Computed values

carbon in Fmmm, orthorhombic, neutral C interstitial, 24-atom cell, from the pure elements / PET-OMat-S (machine-learned potential) (remark: doubtful: it includes the strain energy of another functional's geometry) / E_form 6.32 eV
PtTe (10-11) surface in R-3m, rhombohedral, 6.8 Å film / PBEsol / mean nearest-neighbour (NN) spacing 2.586 angstrom / vertical distance between the film's topmost and bottommost nuclei 4.889 angstrom / minimum distance between any two atoms 2.547 angstrom
NaMgBO3 in C2/c, monoclinic, neutral vacant O site (5-fold site), 36-atom cell / HSE06 / calculated widest gap in the density of states around EF 4.008 eV / calculated energy separation between the highest filled and lowest empty states 4.008 eV
GaTeCl in Pnnm, orthorhombic, 2D sheet, 2 layers / PBE+D3(BJ) / cleavage energy 0.27 J m⁻²